Simulation summary

Within PBEsol + Boltzmann transport with a constant mean free path, CuCa₂ [Pnma] (r2SCAN-optimized geometry with lattice parameters b < a < c) (remark: the same calculation in r2SCAN missed its lab check; without dispersion, so weakly bound layers or chains may lie too far apart) is found to have an ordinary weak-field Hall coefficient at 295 K (negative if electron-like) (field along a) of -0.278 ×10⁻¹⁰ m³/C, an ordinary weak-field Hall coefficient at 295 K (negative if electron-like) (field along b) of 1.20 ×10⁻¹⁰ m³/C, an ordinary weak-field Hall coefficient at 295 K (negative if electron-like) (field along c) of 2.88 ×10⁻¹⁰ m³/C and an ordinary weak-field Hall coefficient at 295 K (negative if electron-like) (averaged over directions) of 1.26 ×10⁻¹⁰ m³/C.